DFT results

reaction Ru(PhEt)(chd)* → Ru(chd)* + PhEt* on Ru(0001) precovered with 5.0 O per nm², 1.59 nm² cell, PhEt: ethylbenzene, chd: 1,3-cyclohexadiene
functional: r²SCAN+rVV10//rev-vdW-DF2
remark: the same calculation in rev-vdW-DF2 missed its lab check on clean surfaces' barriers; DFT didn't follow the whole path; the saddle is mainly another motion than the bond's breaking
forward barrier E_a,fwd, referenced to the adsorbed reactant: 1.09 eV

the reaction CH3NH* → CH3* + NH* on Mo(110)
functional: r²SCAN+rVV10//rev-vdW-DF2
remark: the same calculation in rev-vdW-DF2 missed its lab check
forward barrier E_a,fwd, referenced to the adsorbed reactant: 1.28 eV

surface reaction cyclo[CCCCHCH]* → CCHCHCC* over the Al/Ir-terminated (110) plane of IrAl
functional: RPBE//rev-vdW-DF2
forward barrier E_a,fwd, referenced to the adsorbed reactant: 0.81 eV

SiClF3_ad → SiClF2_ad + F_ad on TiSi2(021) (C49 phase, Si termination, axes b > c > a)
functional: RPBE//rev-vdW-DF2
remark: DFT didn't follow the whole path; the reactant is unbound in this method, so this means little
forward barrier E_a,fwd, referenced to the adsorbed reactant: 0.86 eV

loss of one Br atom from adsorbed Al(C2H5)3Br to the surface, forming Al(C2H5)3* and Br*, on Al-terminated Al3Ti(110)
functional: rev-vdW-DF2
remark: this method missed its lab check; a reactant or product has no intact minimum
forward barrier E_a,fwd, referenced to the adsorbed reactant: 0.35 eV

the reaction CH4* → CH3* + H* on Al-terminated θ-CuAl2(001) precovered with 4.1 CH3 per nm², 1.46 nm² cell
functional: rev-vdW-DF2
remark: this method missed its lab check on clean surfaces' barriers; the surface itself rearranges
forward barrier E_a,fwd, referenced to the adsorbed reactant: 1.52 eV
reverse reaction barrier with respect to separately adsorbed products: 1.32 eV
transition-state energy referenced to the vapor-phase reactant: 1.32 eV
transition-state energy relative to that on the clean surface, both referenced to the gas phase: 0.00 eV

the reaction CH3N(C)CH2CCH2* → CH3N(C)CH2CCH* + H* on Ni(111)
functional: r²SCAN+rVV10//rev-vdW-DF2
remark: the same calculation in rev-vdW-DF2 missed its lab check
forward barrier E_a,fwd, referenced to the adsorbed reactant: 0.20 eV

metal–ligand bond scission on Ir(111) (Ir(cyclo[C(CH2)CHCHCHCH])(cod)* → Ir(cod)* + cyclo[C(CH2)CHCHCHCH]*), cod: 1,5-cyclooctadiene
functional: RPBE//rev-vdW-DF2
forward barrier E_a,fwd, referenced to the adsorbed reactant: 0.37 eV

CH3N(CH3)CH2CN(CH3)CH3(ads) → CH3N(CH3)CCH2(ads) + N(CH3)2(ads) on mixed-terminated (Al/Ni) NiAl(110)
functional: r²SCAN+rVV10//rev-vdW-DF2
remark: the same calculation in rev-vdW-DF2 missed its lab check
forward barrier E_a,fwd, referenced to the adsorbed reactant: 0.75 eV

dissociation step *CCHCHCHCHCO → *CHCHCHCHC + *CO on the (111) facet of Rh
functional: rev-vdW-DF2
remark: this method missed its lab check
forward barrier E_a,fwd, referenced to the adsorbed reactant: 0.78 eV

Ti(NH2)F4* → Ti(NH)F4* + H* on N/Ti-terminated TiN(100)
functional: rev-vdW-DF2
remark: this method missed its lab check
forward barrier E_a,fwd, referenced to the adsorbed reactant: 1.28 eV

the reaction Mo(CH3C(CH2)(CH3)N)((CH3)3CN)* → Mo((CH3)3CN)* + CH3C(CH2)(CH3)N* on Si-terminated hexagonal MoSi2(10-11)
functional: r²SCAN+rVV10//rev-vdW-DF2
remark: the same calculation in rev-vdW-DF2 missed its lab check; the saddle has no imaginary mode on a rigid slab
forward barrier E_a,fwd, referenced to the adsorbed reactant: 1.15 eV

loss of one H atom from adsorbed SiH2CH3 to the surface, forming SiHCH3* and H*, on Si-terminated NbSi2(10-12)
functional: r²SCAN+rVV10//rev-vdW-DF2
remark: the same calculation in rev-vdW-DF2 missed its lab check; further bonds break past the saddle
forward barrier E_a,fwd, referenced to the adsorbed reactant: 0.05 eV

dissociation step *CHNH2 → *NH2 + *CH on the (111) facet of Cu
functional: optB88-vdW//rev-vdW-DF2
remark: the same calculation in rev-vdW-DF2 missed its lab check
forward barrier E_a,fwd, referenced to the adsorbed reactant: 1.35 eV

loss of one H atom from adsorbed CH3C(CH2)OH to the surface, forming CH3C(CH)OH* and H*, on Al-terminated RuAl(100)
functional: r²SCAN+rVV10//rev-vdW-DF2
remark: the same calculation in rev-vdW-DF2 missed its lab check
forward barrier E_a,fwd, referenced to the adsorbed reactant: 1.65 eV
transition-state energy referenced to the vapor-phase reactant: 0.38 eV

the reaction SiH3SiH* → SiH3* + SiH* on Si-terminated NiSi2(111)
functional: RPBE//rev-vdW-DF2
forward barrier E_a,fwd, referenced to the adsorbed reactant: 0.33 eV

the reaction CNH* → NH* + C* on Si-terminated ZrSi2(021) (axes c < a < b)
functional: r²SCAN+rVV10//rev-vdW-DF2
remark: the same calculation in rev-vdW-DF2 missed its lab check
forward barrier E_a,fwd, referenced to the adsorbed reactant: 0.94 eV

*Mo(NH)F6 → *MoF6 + *NH on β-Mo2N(001) (Mo/N-terminated)
functional: rev-vdW-DF2
remark: this method missed its lab check
forward barrier E_a,fwd, referenced to the adsorbed reactant: 0.36 eV

Al–Cl bond cleavage in Al(CH3CH(CH3)O)Cl* to give Al(CH3CH(CH3)O)* + Cl* on Al-terminated γ-TiAl(110)
functional: rev-vdW-DF2
remark: this method missed its lab check
forward barrier E_a,fwd, referenced to the adsorbed reactant: 0.85 eV

loss of one H atom from adsorbed SiH3OH to the surface, forming SiH2OH* and H*, on Si-terminated Mo5Si3(110)
functional: rev-vdW-DF2
remark: this method missed its lab check; only an estimate, as no saddle converged
forward barrier E_a,fwd, referenced to the adsorbed reactant: 0.32 eV
transition-state energy referenced to the vapor-phase reactant: -1.05 eV

loss of one H atom from adsorbed CHNH2 to the surface, forming CNH2* and H*, on Al-terminated Al3Ta(110)
functional: r²SCAN+rVV10//rev-vdW-DF2
remark: the same calculation in rev-vdW-DF2 missed its lab check
forward barrier E_a,fwd, referenced to the adsorbed reactant: 0.99 eV